{"compound": "orthorhombic Na2MgF4", "space_group": "Pbam, No. 55", "method": "PET-MAD corrected by r²SCAN", "unsigned solid-to-liquid volume change [%]": 11.7, "latent heat of melting per unit mass [kJ/kg]": 507}